DFT results

AlNa₃O₆Ti₂ (space group C2/m) / DFT (r2SCAN) / calculated bandgap energy: 0.1 eV
HHfNO (space group Pnma) / hybrid DFT (HSE06) / calculated bandgap energy: 4.3 eV
O₇Tc₂Tm₂ (space group Fd-3m) / DFT (r2SCAN) (remark: 4f levels left out) / calculated bandgap energy: 1.5 eV
Li₃Mn₃Na₂O₈ (space group P-4) / r²SCAN+U / calculated bandgap energy: 1.4 eV
Cr₅CuS₈ (space group I-4m2) / DFT (r2SCAN) / calculated bandgap energy: 0.0 eV
Na3As-type AsK₃ (space group P6₃/mmc) / hybrid DFT (HSE06) / calculated bandgap energy: 0.7 eV
Lu₈O₁₆Sr₃Yb (space group Pm) / hybrid DFT (HSE06) / calculated bandgap energy: 2.3 eV
Cl₅CsSn₂ (space group I4/mcm) / DFT (r2SCAN) / calculated bandgap energy: 3.3 eV
Li₃PS₄ (space group P-43m) / hybrid DFT (HSE06) / calculated bandgap energy: 4.2 eV
B₄CaCo₄ (space group P4₂/n) / DFT (r2SCAN) / calculated bandgap energy: 0.0 eV
Hg₂InNaTe₄ (space group I-42m) / hybrid DFT (HSE06) / calculated bandgap energy: 0.9 eV
AgCl₄Ga (space group Cmcm) / DFT (r2SCAN) / calculated bandgap energy: 2.8 eV